Simulation summary

[DFT (r2SCAN)] NbC (columbium carbide) [No. 194], (10-10) surface plane, 21.6 Å film: electronic density of states near the Fermi level (within about 0.2 eV) = 0.429 states/eV per atom
[DFT-PBE] BiSb3S6, sheet (remark: doubtful): ionization potential (IP) = 5.65 eV
[revPBE+D3(BJ)] BiSbSeTe2 [R3m], sheet, 1 layer (remark: doubtful: it includes the strain energy of another functional's geometry): formation energy = -0.12 eV/atom
[DFT-PBEsol] hafnium tin sulfide (HfSnS4) [No. 4]: shortest nearest-neighbor distance = 2.453 angstrom
[PBE+D3(BJ)] GaAl5As4Sb2 [P1], neutral Sb vacancy (next to 3 Al and 1 Ga), 24-atom cell, from the pure elements (remark: doubtful: it includes the strain energy of another functional's geometry): formation energy = 3.01 eV
[DFT-PBE] cadmium tin telluride (CdSnTe3) [No. 160], (11-20) surface plane, 8.8 Å film: ionization potential (IP) = 4.79 eV
[MS2] BiSbSe3 [No. 160], two-dimensional structure, 1 layer (remark: doubtful: it includes the strain energy of another functional's geometry): formation energy = -0.28 eV/atom
[revPBE] Ti2HfCN2 [No. 139], (110) surface plane, 4.4 Å film: workfunction = 2.44 eV